{"compound": "orthorhombic IrV11", "space_group": "Immm, No. 71", "method": "r²SCAN", "free-carrier plasma energy without interband screening [eV]": 5.70, "minimum unscreened ħω_p over polarizations [eV]": 5.17, "lowest plasmon energy ħω_pl [eV]": 10.67, "fraction of incident sunlight absorbed by an opaque specimen [%]": 36, "T_lum (film thickness 10 nm) [%]": 17, "spectral width of the indefinite-permittivity range [eV]": 0.00}